MnCrS2 (No. 26) was studied in r2SCAN+rVV10 (remark: the magnetic order is undecided), where its net magnetization equals 0.2 Bohr magnetons per atom.

Within r2SCAN, CsAu3Te2 (No. 164) is found to have a net magnetization of 0.0 Bohr magnetons per atom.

Pb2ZnF6 (No. 64) was studied in r2SCAN+rVV10, where its net magnetization equals 0.0 Bohr magnetons per atom.

Ba2Mg14Pt3 (No. 166) was studied in r2SCAN, where its net magnetization equals 0.0 Bohr magnetons per atom.

Within r2SCAN, Mg2Cu (No. 180) is found to have a net magnetization of 0.0 Bohr magnetons per atom.

Within r2SCAN, RhSbO4 (Cmmm) is found to have a net magnetization of 0.0 Bohr magnetons per atom.

Within r2SCAN, CoNiBe2 (No. 225) is found to have a net magnetization of 0.0 Bohr magnetons per atom.

Within PBE, Ca2MnOsO6 (No. 14) is found to have a net magnetization of 0.1 Bohr magnetons per atom.

CsSb2 (No. 12) was studied in HSEsol, where its net magnetization equals 0.0 Bohr magnetons per atom.

RbTl2Br3 (P-3m1) was studied in r2SCAN+rVV10, where its net magnetization equals 0.0 Bohr magnetons per atom.

Within r2SCAN, Na2C3O7 (No. 4) is found to have a net magnetization of 0.0 Bohr magnetons per atom.

Within r2SCAN, Ti3Pt (Pm-3m) is found to have a net magnetization of 0.0 Bohr magnetons per atom.

Within r2SCAN, MoAs3 (No. 11) is found to have a net magnetization of 0.0 Bohr magnetons per atom.

CrVO4 (P2/c) was studied in r2SCAN+U, where its net magnetization equals 0.0 Bohr magnetons per atom.

NaAgO2 (No. 12) was studied in r2SCAN, where its net magnetization equals 0.0 Bohr magnetons per atom.

V12S7 (P-6) was studied in PBE, where its net magnetization equals 0.0 Bohr magnetons per atom.

Within r2SCAN, Ca2Ir2AsP (P21) is found to have a net magnetization of 0.0 Bohr magnetons per atom.

Within PBEsol, Rb2Ba2Sr2W2O11 (P1) is found to have a net magnetization of 0.0 Bohr magnetons per atom.

LiMn2ScO4 (Cmmm) was studied in r2SCAN+U, where its net magnetization equals 0.0 Bohr magnetons per atom.

Within r2SCAN+rVV10, CsSb2O3Br (Fmm2) is found to have a net magnetization of 0.0 Bohr magnetons per atom.

Within rev-vdW-DF2, NO3Cl (Cmc21) is found to have a net magnetization of 0.0 Bohr magnetons per atom.

ScV2Si2 (No. 139) was studied in PBE, where its net magnetization equals 0.0 Bohr magnetons per atom.

Within r2SCAN, B1 MgSe is found to have a net magnetization of 0.0 Bohr magnetons per atom.

Tc2Al5 (No. 12) was studied in r2SCAN, where its net magnetization equals 0.0 Bohr magnetons per atom.